Computed values

InGaZnO₄ in the amorphous phase, In atom (bonded to 6 O; 3.64 Å from the defect) at an O vacancy (charge +2; the missing O was bonded to 2 In, 1 Ga and 1 Zn; nearest metals In at 2.3 Å, In at 2.3 Å, Zn at 2.5 Å, Ga at 2.9 Å and Ga at 3.2 Å) by DFT (r2SCAN) (remark: not checked against measurements; a learned potential made the glass; without the cell's charged background, about 0.2 eV higher per unit of positive charge; with the core hole its sign may differ) => ΔEB(In 1s, initial state) with respect to the pristine-film In average 0.14 eV, initial-state In 1s core-level binding energy shift relative to the same atom in the defect-free structure 0.17 eV